DFT results

formula, symmetry, case, theory, work function [eV]
orthorhombic AlRh5, "Cmmm, No. 65", "(100) surface plane, 11.3 Å film", r2SCAN+SOC, 4.9